At the r2SCAN on r2SCAN+rVV10 geometries level, a surface Ti atom (bonded to 2 F and 3 O, and to 2 O of the adsorbate; 1.0 Å below the adsorbate-free surface's top heavy atom) beside intact adsorbed acetylacetone (enol) on fluorinated anatase TiO₂(101), with 5.2 terminal F and 5.2 bridging F per nm² (coverage 0.86 per nm²) (remark: a bond of the surface opens; less sure, as electrons probably drifted into a level that the hole pulls down) shows a final-state Bader charge of Ti, including the core-hole charge of 2.17 e. At the r2SCAN on r2SCAN+rVV10 geometries level, a surface Ti atom (bonded to H and 9 Ti, and to 2 O of the adsorbate; 0.1 Å above the adsorbate-free surface's top heavy atom) beside reacted hexafluoroacetylacetone (enol) (split into C5HF4O2 (on Ti), 2 × F (on Ti) and H (on Ti)) on Ti(0001) (clean surface) (coverage 0.84 per nm²) (remark: other products may be lower) shows a ground-state q_Bader(Ti) of 0.83 e and a final-state Bader charge of Ti, including the core-hole charge of 0.11 e. At the r2SCAN on r2SCAN+rVV10 geometries level, a surface Ti atom (bonded to 5 Si, and to Br of the adsorbate; 0.1 Å above the adsorbate-free surface's top heavy atom) beside adsorbed atomic Br on clean C54-TiSi₂(001) (coverage 0.64 per nm²) (remark: the thin slab distorts; the surface is metastable, as it has a lower form; includes a rearrangement of the slab; a bond of the surface opens) shows a ground-state q_Bader(Ti) of 1.26 e and a final-state Bader charge of Ti, including the core-hole charge of 0.85 e. At the r2SCAN on r2SCAN+rVV10 geometries level, a surface Ti atom (bonded to 5 N and H, and to Si of the adsorbate; 0.1 Å below the adsorbate-free surface's top heavy atom) beside the adsorbed product of the step Si2H6 → SiH3* + SiH3* on clean TiN(100) slab (coverage 0.86 per nm²) (remark: the product may have lower forms) shows a ground-state q_Bader(Ti) of 1.82 e and a final-state Bader charge of Ti, including the core-hole charge of 1.44 e.